DFT results

Q: What does HSE06 give for the complex formed by an In monovacancy and Si at the Ga position in ZnGaInO4 (No. 10) (Ga and Zn ordered in rows, charge -1, spin 1/2, on the In site with 6 O at a mean 2.19 Å, about C1 symmetry, nucleus: In with 6 O at 2.13 to 2.23 Å, 5.1 Å from the atom with the most spin) (remark: the isotropic part lacks core polarization)?
A: The isotropic ¹¹⁵In hyperfine coupling a is -6.30 MHz and the axial ¹¹⁵In hyperfine coupling b (A∥ = a + 2b) is 0.21 MHz.

Q: What does DD-PBE0 on HSE06 geometries give for N on O's site in bixbyite In2O3 (Ia-3) (charge 0, spin 1/2, about C1 symmetry, nucleus: In with 5 O at 2.10 to 2.21 Å and 1 N at 2.48 Å, 2.48 Å from the atom with the most spin) (remark: the isotropic part lacks core polarization)?
A: The isotropic ¹¹⁵In hyperfine coupling a is -190 MHz and the axial ¹¹⁵In hyperfine coupling b (A∥ = a + 2b) is 16.5 MHz.